Task: estimate the DFT-r2SCAN result for LaAgAu2 (Pmmn).
Answer: electrons per atom (filled shells, La 5d) 2.3, band centre from the Fermi level (filled shells, La 5d) -2.91 eV, electrons per atom (filled shells, La 4f) 0.2, band centre from the Fermi level (filled shells, La 4f) -2.83 eV, electrons per atom (filled shells, Ag 4d) 9.8 and band centre from the Fermi level (filled shells, Ag 4d) -4.70 eV

Q: What does DFT-r2SCAN give for RbYW2O8 (C2/c)?
A: The electrons per atom (filled shells, O 2p) is 4.9 and the band centre from the valence band top (filled shells, O 2p) is -1.99 eV.

Q: What does DFT-r2SCAN give for CdTeO3 (P21/c)?
A: The electrons per atom (filled shells, Cd 4d) is 9.9, the band centre from the valence band top (filled shells, Cd 4d) is -6.48 eV, the electrons per atom (filled shells, Te 5s) is 1.3, the band centre from the valence band top (filled shells, Te 5s) is -8.13 eV, the electrons per atom (filled shells, Te 5p) is 1.9 and the band centre from the valence band top (filled shells, Te 5p) is -4.04 eV.

Task: estimate the DFT-r2SCAN result for MgNpO6Pb (P-31c).
Answer: electrons per atom (filled shells, Np 5f) 3.6, band centre from the valence band top (filled shells, Np 5f) -1.65 eV, electrons per atom (filled shells, O 2p) 4.7 and band centre from the valence band top (filled shells, O 2p) -2.56 eV

Task: estimate the DFT-r2SCAN result for Fe3Co4Ga (P4/mmm).
Answer: electrons per atom (filled shells, Fe 3d) 6.6, band centre from the Fermi level (filled shells, Fe 3d) -3.34 eV, electrons per atom (filled shells, Co 3d) 7.8, band centre from the Fermi level (filled shells, Co 3d) -2.51 eV, electrons per atom (filled shells, Ga 4s) 1.3 and band centre from the Fermi level (filled shells, Ga 4s) -7.80 eV

Q: What does DFT-r2SCAN give for V4Ga3Al (Pm)?
A: The electrons per atom (filled shells, V 3d) is 4.0, the band centre from the Fermi level (filled shells, V 3d) is -1.79 eV, the electrons per atom (filled shells, Ga 4s) is 1.1, the band centre from the Fermi level (filled shells, Ga 4s) is -7.34 eV, the electrons per atom (filled shells, Ga 4p) is 2.4 and the band centre from the Fermi level (filled shells, Ga 4p) is -3.81 eV.

Q: What does r2SCAN+rVV10 give for Cl4Hg3Te (Pbca)?
A: The electrons per atom (filled shells, Hg 5d) is 9.9, the band centre from the valence band top (filled shells, Hg 5d) is -5.53 eV, the electrons per atom (filled shells, Te 5s) is 1.9, the band centre from the valence band top (filled shells, Te 5s) is -10.46 eV, the electrons per atom (filled shells, Te 5p) is 4.3 and the band centre from the valence band top (filled shells, Te 5p) is -1.76 eV.

Q: What does r2SCAN+rVV10 give for Ca2Pb3SnTe6 (C2/m)?
A: The electrons per atom (filled shells, Te 5s) is 1.8, the band centre from the valence band top (filled shells, Te 5s) is -10.95 eV, the electrons per atom (filled shells, Te 5p) is 4.7 and the band centre from the valence band top (filled shells, Te 5p) is -2.28 eV.

Q: What does r2SCAN+U give for C2CuO6Tl2 (P2_1/c)?
A: The electrons per atom (filled shells, C 2p) is 1.4, the band centre from the valence band top (filled shells, C 2p) is -6.33 eV, the electrons per atom (filled shells, O 2p) is 4.8 and the band centre from the valence band top (filled shells, O 2p) is -3.61 eV.

Q: What does DFT-r2SCAN give for Au4Ba3La (Pm)?
A: The electrons per atom (filled shells, Au 5d) is 9.8 and the band centre from the Fermi level (filled shells, Au 5d) is -4.70 eV.

Q: What does DFT-r2SCAN give for In3RuSn2Y3 (P-62m)?
A: The electrons per atom (filled shells, Y 4d) is 2.0, the band centre from the Fermi level (filled shells, Y 4d) is -2.16 eV, the electrons per atom (filled shells, Ru 4d) is 7.5, the band centre from the Fermi level (filled shells, Ru 4d) is -1.59 eV, the electrons per atom (filled shells, In 5s) is 1.1 and the band centre from the Fermi level (filled shells, In 5s) is -6.00 eV.

Task: estimate the r2SCAN+U result for MgMn2(PO4)2 (Amm2).
Answer: electrons per atom (filled shells, Mn 3d) 5.2, band centre from the valence band top (filled shells, Mn 3d) -2.12 eV, electrons per atom (filled shells, P 3p) 1.1, band centre from the valence band top (filled shells, P 3p) -6.31 eV, electrons per atom (filled shells, O 2p) 5.1 and band centre from the valence band top (filled shells, O 2p) -4.11 eV